Simulation summary

Formula & Space group & Case & Method & Result \\
\hline
MoMn$_3$B$_4$ & Pm & double counting: fixed, kelvin: 600 & PBEsol+DMFT at 600 K with a fixed double counting, paramagnetic & band gap of the paramagnetic state from DMFT 0.0 eV; largest long-lived local moment along one axis in paramagnetic DMFT 1.8 Bohr magnetons; largest instantaneous local magnetic moment along one axis from DMFT 2.57 Bohr magnetons \\
LaCrTeO$_6$ & P312 & - & r²SCAN+U & mean atomic volume 13.4 Å³/atom \\